Calculated properties

HfO2 [Pca21], vacancy of O, on the O site with 4 Hf neighbours at a mean 2.18 Å, net spin 0 μB at charge +2 and 1 μB at charge +1, in a metastable form at charge +1 by DD-r²SCAN (remark: such values missed their lab check) → emission linewidth at 0 K for electron capture by the +2 charge state 0.49 eV, spectral width of the emission at T = 0 K (h⁺ capture, initial q = +1) 0.49 eV
β-trisilicon tetranitride, Rh(Si), overall spin moment 1 μB when the defect charge is -4, 0 μB when it is -5 by HISS (remark: an unsure charge correction; such values missed their lab check) → spectral width of the emission at T = 0 K (h⁺ capture, initial q = -5) 0.52 eV
4H-carborundum, Si(C), quasi-cubic C site, spin moment 1 μB in charge state +1 and 0 μB in charge state 0 by DD-r²SCAN (remark: such values missed their lab check) → emission linewidth at 0 K for electron capture by the +1 charge state 0.42 eV